{"compound": "low-cristobalite SiO2(101) carrying 4.9 single (Q³) SiOH groups per 100 Å²", "system": "reaction O-BBr2* + H2O → O-BBr(OH)* + HBr (co-reactant's ligand exchange; following O-H* + BBr3 → O-BBr2* + HBr; the grafted B is bonded to one O of the surface), 1.63 nm² surface cell", "method": "transition-state theory on HSE06-D3(BJ)//r²SCAN+rVV10 with a ωB97M-V cluster correction", "remark": "r2SCAN+rVV10 missed its lab check on barriers", "log10 of the rate of crossing the barrier in s⁻¹ (from the gas at 1 Torr, per free site, 400 °C)": 4.7, "log10 of the rate constant of crossing the barrier in s⁻¹ (from the adsorbed state, 100 °C)": 5.8, "log10 of the rate constant of crossing the barrier in s⁻¹ (from the adsorbed state, 200 °C)": 7.3, "log10 of the rate constant of crossing the barrier in s⁻¹ (from the adsorbed state, 300 °C)": 8.2, "log10 of the rate constant of crossing the barrier in s⁻¹ (from the adsorbed state, 400 °C)": 8.9}